Computed values

| Compound | Case | Theory | Remark | Result |
|---|---|---|---|---|
| low-density amorphous InGaZnO<sub>4</sub> (4.75 g/cm³) | 6 O atoms (those within 4 Å of the defect) at interstitial H (charge -1; as H on metal; nearest metals Ga at 1.5 Å, Ga at 3.6 Å, Ga at 3.6 Å and Zn at 3.9 Å) | r2SCAN meta-GGA | not checked against measurements; a learned potential made the glass; usually not the lowest form at this charge; without the cell's charged background, about 0.2 eV higher per unit of positive charge | mean initial-state ΔE<sub>B</sub>(O 1s) relative to the same atoms with no defect -0.24 eV |
| amorphous In-Ga-Zn oxide (In:Ga:Zn = 1:3:6) | 10 O atoms (those within 4 Å of the defect) at interstitial H (charge -1; as H on metal; nearest metals Zn at 1.6 Å, Ga at 2.4 Å, Zn at 2.8 Å, Zn at 2.9 Å and Zn at 3.0 Å) | r2SCAN meta-GGA | not checked against measurements; a learned potential made the glass; usually not the lowest form at this charge; without the cell's charged background, about 0.2 eV higher per unit of positive charge | mean initial-state ΔE<sub>B</sub>(O 1s) relative to the same atoms with no defect -0.02 eV |
| amorphous In-Ga-O with In:Ga = 1:2 | 12 O atoms (those within 4 Å of the defect) at an O vacancy (charge +2; the missing O was bonded to 2 In and 2 Ga; nearest metals In at 2.1 Å, Ga at 2.4 Å, Ga at 2.5 Å, In at 2.5 Å and Ga at 3.6 Å) | r2SCAN meta-GGA | not checked against measurements; a learned potential made the glass; without the cell's charged background, about 0.2 eV higher per unit of positive charge | mean initial-state ΔE<sub>B</sub>(O 1s) relative to the same atoms with no defect 0.30 eV |
| amorphous Al2O3 on bixbyite In2O3(001) | model's 10 O atoms bonded to two Al and two In in the amorphous Al2O3 in a stack | PBEsol on HSE06 geometries | atoms' shifts narrowly missed their lab check; one small model of the interface; includes this model's interface dipole | mean initial-state O 1s binding-energy shift (relative to the mean line inside the bixbyite In2O3) 0.10 eV; lowest initial-state O 1s binding-energy shift (relative to the mean line inside the bixbyite In2O3) -0.39 eV; highest initial-state O 1s binding-energy shift (relative to the mean line inside the bixbyite In2O3) 0.51 eV |
| amorphous oxide with a metal composition of In:Ga:Zn = 4:1:1 | 102 O atoms, undefected host, quenched structure no. 1 | r2SCAN meta-GGA | not checked against measurements; a learned potential made the glass | initial-state contribution to the oxygen 1s binding-energy shift, averaged over the 10 sites bonded to 3 indium and 1 gallium atoms and referenced to the average of all oxygen sites 0.10 eV; initial-state contribution to the oxygen 1s binding-energy shift, averaged over the 13 sites bonded to 3 indium and 1 zinc atoms and referenced to the average of all oxygen sites 0.15 eV; mean initial-state O 1s BE shift of the 15 atoms with 4 In nearest neighbors (vs. the overall O mean) 0.09 eV; mean O 1s core-level binding-energy shift for the 5 sites with 1 In, 1 Ga and 1 Zn nearest neighbors (initial state, relative to the mean of all O sites) -0.07 eV |
| all-amorphous Al<sub>2</sub>O<sub>3</sub>-on-InGaZn<sub>4</sub>O<sub>7</sub> stack | model's 6 O atoms bonded to four Al in the amorphous Al2O3 in a stack | PBEsol on HSE06 geometries | atoms' shifts narrowly missed their lab check; one small model of the interface; includes this model's interface dipole | average O 1s binding-energy shift in the initial-state approximation, referenced to the mean of the oxygen atoms inside the amorphous InGaZn<sub>4</sub>O<sub>7</sub> -0.64 eV; minimum initial-state O 1s core-level shift relative to the mean line inside the amorphous InGaZn<sub>4</sub>O<sub>7</sub> -1.04 eV; highest initial-state O 1s CLS from the average line in the interior of the amorphous InGaZn<sub>4</sub>O<sub>7</sub> -0.05 eV |
| amorphous In-Ga-O with In:Ga = 2:1 | 12 O atoms (those within 4 Å of the defect) at an O vacancy (charge +2; the missing O was bonded to 2 In and 1 Ga; nearest metals Ga at 1.8 Å, In at 2.5 Å, In at 2.6 Å, In at 2.9 Å and In at 3.4 Å) | r2SCAN meta-GGA | not checked against measurements; a learned potential made the glass; includes a lasting rearrangement of the glass; without the cell's charged background, about 0.2 eV higher per unit of positive charge | mean initial-state ΔE<sub>B</sub>(O 1s) relative to the same atoms with no defect 0.19 eV |
| amorphous In-Ga-O with In:Ga = 3:1 | 12 O atoms (those within 4 Å of the defect) at an O vacancy holding one H (charge -1; as H on metal; the missing O was bonded to 1 In and 2 Ga; nearest metals Ga at 1.8 Å, In at 2.0 Å, Ga at 2.7 Å, Ga at 3.0 Å and Ga at 3.5 Å) | r2SCAN meta-GGA | not checked against measurements; a learned potential made the glass; it may ionize in a larger cell; metals trap two of the electrons, and in HSE06 such forms are almost never as stable as charge +1; without the cell's charged background, about 0.2 eV higher per unit of positive charge | mean initial-state ΔE<sub>B</sub>(O 1s) relative to the same atoms with no defect -0.11 eV |
| amorphous In-Zn-O with In:Zn = 5:1 | 13 non-hydroxyl O atoms (those within 4 Å of the defect) at interstitial H (charge -1; as a hydroxyl; nearest metals In at 2.7 Å, In at 2.8 Å, In at 2.8 Å, In at 2.8 Å and In at 2.9 Å) | r2SCAN meta-GGA | not checked against measurements; a learned potential made the glass; metals trap two of the electrons, and in HSE06 such forms are almost never as stable as charge +1; includes a lasting rearrangement of the glass; without the cell's charged background, about 0.2 eV higher per unit of positive charge | mean initial-state ΔE<sub>B</sub>(O 1s) relative to the same atoms with no defect -0.01 eV |
| amorphous Ga-Zn-O with Ga:Zn = 1:1 | 12 O atoms (those within 4 Å of the defect) at an O vacancy (charge +2; the missing O was bonded to 2 Ga and 1 Zn; nearest metals Ga at 1.9 Å, Ga at 2.0 Å, Zn at 2.2 Å, Zn at 3.1 Å and Ga at 3.2 Å) | r2SCAN meta-GGA | not checked against measurements; a learned potential made the glass; without the cell's charged background, about 0.2 eV higher per unit of positive charge | mean initial-state ΔE<sub>B</sub>(O 1s) relative to the same atoms with no defect 0.38 eV |
| amorphous oxide with a metal composition of In:Ga:Zn = 3:1:2 | 11 O atoms (those within 4 Å of the defect) at an O vacancy holding one H (charge -1; as H on metal; the missing O was bonded to 2 In, 1 Ga and 1 Zn; nearest metals Zn at 1.9 Å, Ga at 2.0 Å, In at 2.1 Å, In at 2.4 Å and Ga at 3.4 Å) | r2SCAN meta-GGA | not checked against measurements; a learned potential made the glass; it may ionize in a larger cell; metals trap two of the electrons, and in HSE06 such forms are almost never as stable as charge +1; without the cell's charged background, about 0.2 eV higher per unit of positive charge | mean initial-state ΔE<sub>B</sub>(O 1s) relative to the same atoms with no defect 0.12 eV |
| amorphous SiO<sub>2</sub> film on a β-Ga<sub>2</sub>O<sub>3</sub>(-201) substrate | model's 64 O atoms bonded to three Ga in the β-Ga2O3 in a stack | PBEsol on HSE06 geometries | atoms' shifts narrowly missed their lab check; one small model of the interface | mean initial-state O 1s binding-energy shift (relative to the mean line inside the β-Ga2O3) -0.17 eV; lowest initial-state O 1s binding-energy shift (relative to the mean line inside the β-Ga2O3) -1.18 eV; highest initial-state O 1s binding-energy shift (relative to the mean line inside the β-Ga2O3) 0.36 eV |
| amorphous oxide with a metal composition of In:Ga:Zn = 4:2:3 | 12 non-hydroxyl O atoms (those within 4 Å of the defect) at interstitial H (charge -1; as a hydroxyl; nearest metals Zn at 2.6 Å, In at 2.6 Å, In at 2.7 Å, Ga at 2.8 Å and Ga at 3.1 Å) | r2SCAN meta-GGA | not checked against measurements; a learned potential made the glass; it may ionize in a larger cell; metals trap two of the electrons, and in HSE06 such forms are almost never as stable as charge +1; without the cell's charged background, about 0.2 eV higher per unit of positive charge | mean initial-state ΔE<sub>B</sub>(O 1s) relative to the same atoms with no defect -0.01 eV |
| amorphous Al2O3 between Mo(110) electrodes with 6.2 more O per nm² | model's 3 O atoms bonded to two Al and one Mo in the amorphous Al2O3 in a stack | PBEsol on r2SCAN geometries | atoms' shifts narrowly missed their lab check; one small model of the interface; the stack has a lower, rebuilt form; the shift's zero is unsure by a few tenths of an eV | mean oxygen 1s core-level binding-energy shift (initial state) from the average over the amorphous Al<sub>2</sub>O<sub>3</sub> region 3 to 5.5 Å from the metal -0.08 eV; lowest O 1s binding energy shift in the initial-state approximation, relative to the average binding energy in amorphous Al<sub>2</sub>O<sub>3</sub> at 3–5.5 Å from the metal -0.29 eV; highest initial-state O 1s chemical shift referenced to the mean peak position in amorphous Al<sub>2</sub>O<sub>3</sub> between 3 and 5.5 Å from the metal 0.12 eV |
| amorphous oxide with a metal composition of In:Ga:Zn = 2:1:1 | 12 O atoms (those within 4 Å of the defect) at interstitial H (charge -1; as H on metal; nearest metals In at 1.7 Å, Zn at 2.3 Å, Ga at 3.0 Å, In at 3.4 Å and In at 3.4 Å) | r2SCAN meta-GGA | not checked against measurements; a learned potential made the glass; usually not the lowest form at this charge; without the cell's charged background, about 0.2 eV higher per unit of positive charge | mean initial-state ΔE<sub>B</sub>(O 1s) relative to the same atoms with no defect -0.21 eV |
| amorphous oxide with a metal composition of In:Ga:Zn = 1:1:2 | 90 O atoms, undefected host, quenched structure no. 3 | r2SCAN meta-GGA | not checked against measurements; a learned potential made the glass | initial-state contribution to the oxygen 1s binding-energy shift, averaged over the 3 sites bonded to 1 indium and 2 zinc atoms and referenced to the average of all oxygen sites -0.42 eV; initial-state contribution to the oxygen 1s binding-energy shift, averaged over the 7 sites bonded to 1 indium and 3 zinc atoms and referenced to the average of all oxygen sites -0.01 eV; mean initial-state O 1s BE shift of the 4 atoms with 4 Zn nearest neighbors (vs. the overall O mean) -0.12 eV |
| amorphous oxide with a metal composition of In:Ga:Zn = 2:2:1 | 12 non-hydroxyl O atoms (those within 4 Å of the defect) at interstitial H (charge +1; as a hydroxyl; nearest metals Ga at 2.4 Å, In at 2.5 Å, Zn at 2.8 Å, Ga at 2.9 Å and In at 3.4 Å) | r2SCAN meta-GGA | not checked against measurements; a learned potential made the glass; without the cell's charged background, about 0.2 eV higher per unit of positive charge | mean initial-state ΔE<sub>B</sub>(O 1s) relative to the same atoms with no defect 0.12 eV |
| glassy Ga<sub>2</sub>O<sub>3</sub> | 13 non-hydroxyl O atoms (those within 4 Å of the defect) at interstitial H (charge -1; as a hydroxyl; nearest metals Ga at 2.0 Å, Ga at 2.5 Å, Ga at 2.5 Å, Ga at 3.1 Å and Ga at 3.7 Å) | r2SCAN meta-GGA | not checked against measurements; a learned potential made the glass; metals trap two of the electrons, and in HSE06 such forms are almost never as stable as charge +1; without the cell's charged background, about 0.2 eV higher per unit of positive charge | mean initial-state ΔE<sub>B</sub>(O 1s) relative to the same atoms with no defect -0.24 eV |
| amorphous oxide with a metal composition of In:Ga:Zn = 10:1:1 | 13 O atoms (those within 4 Å of the defect) at an O vacancy (charge 0; the missing O was bonded to 4 In; nearest metals In at 1.9 Å, In at 2.1 Å, In at 2.3 Å, In at 2.3 Å and In at 3.4 Å) | r2SCAN meta-GGA | not checked against measurements; a learned potential made the glass | mean initial-state ΔE<sub>B</sub>(O 1s) relative to the same atoms with no defect 0.03 eV |
| amorphous In-Zn-O with In:Zn = 1:5 | 10 non-hydroxyl O atoms (those within 4 Å of the defect) at interstitial H (charge -1; as a hydroxyl; nearest metals Zn at 2.4 Å, Zn at 2.5 Å, In at 2.6 Å, Zn at 2.7 Å and In at 2.9 Å) | r2SCAN meta-GGA | not checked against measurements; a learned potential made the glass; it may ionize in a larger cell; metals trap two of the electrons, and in HSE06 such forms are almost never as stable as charge +1; without the cell's charged background, about 0.2 eV higher per unit of positive charge | mean initial-state ΔE<sub>B</sub>(O 1s) relative to the same atoms with no defect -0.02 eV |
| amorphous In-Zn-O with In:Zn = 1:3 | 13 O atoms (those within 4 Å of the defect) at interstitial H (charge -1; as H on metal; nearest metals Zn at 1.6 Å, Zn at 1.9 Å, In at 2.7 Å, Zn at 2.9 Å and Zn at 2.9 Å) | r2SCAN meta-GGA | not checked against measurements; a learned potential made the glass; usually not the lowest form at this charge; includes a lasting rearrangement of the glass; without the cell's charged background, about 0.2 eV higher per unit of positive charge | mean initial-state ΔE<sub>B</sub>(O 1s) relative to the same atoms with no defect -0.03 eV |
| amorphous oxide with a metal composition of In:Ga:Zn = 1:4:1 | 102 O atoms, undefected host, quenched structure no. 2 | r2SCAN meta-GGA | not checked against measurements; a learned potential made the glass | initial-state contribution to the oxygen 1s binding-energy shift, averaged over the 19 sites bonded to 2 gallium and 1 zinc atoms and referenced to the average of all oxygen sites -0.14 eV; initial-state contribution to the oxygen 1s binding-energy shift, averaged over the 4 sites bonded to 2 gallium and 2 zinc atoms and referenced to the average of all oxygen sites 0.30 eV; mean initial-state O 1s BE shift of the 21 atoms with 3 Ga nearest neighbors (vs. the overall O mean) 0.10 eV; initial-state contribution to the oxygen 1s binding-energy shift, averaged over the 3 sites bonded to 3 gallium and 1 zinc atoms and referenced to the average of all oxygen sites 0.79 eV; mean initial-state O 1s BE shift of the 4 atoms with 4 Ga nearest neighbors (vs. the overall O mean) 0.07 eV; initial-state contribution to the oxygen 1s binding-energy shift, averaged over the 7 sites bonded to 2 indium and 1 gallium atoms and referenced to the average of all oxygen sites -0.45 eV |
| amorphous In-Ga-Zn oxide (In:Ga:Zn = 3:1:1) | 13 O atoms (those within 4 Å of the defect) at an O vacancy (charge +2; the missing O was bonded to 3 In; nearest metals In at 2.6 Å, In at 2.6 Å, In at 2.7 Å, In at 3.1 Å and In at 3.5 Å) | r2SCAN meta-GGA | not checked against measurements; a learned potential made the glass; without the cell's charged background, about 0.2 eV higher per unit of positive charge | mean initial-state ΔE<sub>B</sub>(O 1s) relative to the same atoms with no defect 0.24 eV |
| amorphous In-Ga oxide (In:Ga = 1:1) | 13 non-hydroxyl O atoms (those within 4 Å of the defect) at interstitial H (charge -1; as a hydroxyl; nearest metals In at 2.6 Å, In at 2.7 Å, Ga at 2.8 Å, In at 2.8 Å and In at 3.0 Å) | r2SCAN meta-GGA | not checked against measurements; a learned potential made the glass; the structure isn't a minimum in HSE06; metals trap two of the electrons, and in HSE06 such forms are almost never as stable as charge +1; includes a lasting rearrangement of the glass; without the cell's charged background, about 0.2 eV higher per unit of positive charge | mean initial-state ΔE<sub>B</sub>(O 1s) relative to the same atoms with no defect -0.01 eV |